Computed values

r2SCAN meta-GGA predicts that SnIn2S4 [P3m1] has a ρ of 4.39 g/cc, an energy relative to competing phases of 74 meV/atom, a cohesive energy of the solid of 3.45 eV/atom and an electronic DOS g(E_F) of 0.03 per eV per atom. In experiments on In11Sn5.5S22 (alloy), the density is 4.99 g/cm³ (single crystal, monoclinic, a = 1563.6 pm cell, X-ray).

DFT (PBE) gives Bi5MnLa3 [P63/mcm] a maximum on-site magnetic moment of 3.76 μ_B, a J_s of 0.16 T, an absolute spin polarisation at the Fermi level of 33 % and an energy by which FM order is favored over the best competing order of 28 meV per magnetic atom.

r2SCAN meta-GGA gives Ni2Lu3NaGe6 [P6/mmm] a ρ of 7.99 g/cc, an energy relative to competing phases of 61 meV/atom, a cohesive energy of the solid of 4.45 eV/atom and an electronic DOS g(E_F) of 0.33 per eV per atom.

r2SCAN meta-GGA gives BaGdMo2N5 [P4/mmm] a ΔE_f of -0.97 eV/atom.